DFT results

At the harmonic transition-state theory on r2SCAN+rVV10//rev-vdW-DF2 level, the reaction cyclo[C(CH2CH3)CH2CH2CH2CH]* → cyclo[C(CH2CH3)CH2CH2CHCH]* + H* on Si-terminated CoSi2(111) (remark: the same calculation in rev-vdW-DF2 missed its lab check on barriers) shows a log10 of the forward rate constant in s⁻¹ (200 °C) of 5.4, a log10 of the forward rate constant in s⁻¹ (300 °C) of 6.6, a log10 of the forward rate constant in s⁻¹ (400 °C) of 7.4, a log10 of the backward rate constant in s⁻¹ (300 °C, per site at unit coverages) of 3.9 and a log10 of the reaction probability per collision from the gas (300 °C) of -4.0.
At the ωB97M-V//ωB97X-D3(BJ) level, gaseous Al(CH2Ph)Cl2 (name: (benzyl)dichloroaluminium) shows a vertical ionization energy of 8.66 eV and an adiabatic ionization energy of 8.24 eV.